DFT results

| Compound | Symmetry | Case | Theory | Remark | me* [m₀] |
|---|---|---|---|---|---|
| Ga2Al3BAs6 | Cm | +2.4% biaxial strain in the (010) plane | DFT-r2SCAN | - | 0.15 |
| Na2InBiI6 | R3 | -0.5% biaxial strain in the (0001) plane | DFT-HSE06 | doubtful | 0.59 |
| Mg4SSe3 | Amm2 | +3.6% biaxial strain in the (001) plane, other dimensions held | mTASK | - | 0.30 |
| cubic Fr2KAlCl6 | Fm-3m | - | DFT-r2SCAN | - | 0.41 |
| orthorhombic TeSeO4 | Ima2 | - | DFT-PBEsol | - | 0.46 |
| tetragonal Sc4In3N7 | I4/mmm | - | DFT-r2SCAN | - | 0.34 |
| CaC4O4 | I41/amd | +0.8% uniaxial strain along [100] | TM | - | 2.20 |
| monoclinic CaHfSiO5 | C2/c | - | DFT-HSE06 | - | 0.52 |
| CsTl2NbSe4 | I-42m | - | DFT-PBEsol | doubtful | 0.99 |
| cubic CaSiO3 perovskite | - | ε_biax = -2.25% in the (001) plane | TPSS | - | 0.41 |
| hexagonal Xe | P6_3/mmc | at 4.5 gigapascals | HSE06+D3 | - | 0.30 |
| BaCu2TiS4 | I222 | at 3 GPa | N12 | - | 0.64 |
| monoclinic Na2Pt4SeS5 | Cm | - | DFT-r2SCAN | - | 0.40 |
| tetragonal CaB2Se4 | I4/m | - | MN15-L | doubtful | 0.93 |
| orthorhombic Sr2Ta2O7 | Cmc2_1 | under biaxial strain of +3% in the (001) plane, other dimensions fixed | DFT-r2SCAN | - | 0.81 |
| hexagonal Na2SeS | P6_3mc | ε_biax = +0.8% in the (10-10) plane | DFT-r2SCAN | - | 0.41 |
| monoclinic NaHSe | P2_1/m | [001]–[010] shear strain: +1.5% | DFT-PBEsol | - | 0.26 |
| Pd2TeSeO6 | Cm | - | mBEEF | - | 0.94 |
| orthorhombic C4H16Cl6N2Pt | Immm | - | r2SCAN+rVV10 | doubtful | 1.61 |
| SrTeWO6 | P3 | - | DFT-PBEsol | doubtful: two programs disagree under PBEsol | 7.12 |
| triclinic C2H8Cl2N4Te2Zn | P-1 | - | rVV10 | - | 1.74 |
| trigonal PbAg2C2O6 | P-3 | at the lattice parameters of CaAg2C2O6 | mBEEF | - | 1.21 |
| orthorhombic Cs3SbO4 | Imm2 | - | DFT-HSE06 | - | 0.42 |
| cubic PbTiO3 | Pm-3m | - | DFT-r2SCAN | doubtful | 0.72 |